compound, functional, remark, Gibbs free energy change on adsorption (harmonic) at 200 °C and 10 Pa [eV], Gibbs free energy change on adsorption (harmonic) at 300 °C and 10 Pa [eV], Gibbs free energy change on adsorption (harmonic) at 400 °C and 10 Pa [eV]
SiI2 adsorbed on Si-terminated tetragonal MoSi2(112), rev-vdW-DF2, "this method missed its lab check on binding energies; a pose with a barely broken bond is lower; some starts fell apart, so it may be short-lived", -1.02, -0.75, -0.48
BH2I* on Mo(321), optB88-vdW//rev-vdW-DF2, the same calculation in rev-vdW-DF2 missed its lab check on binding energies, -1.92, -1.66, -1.40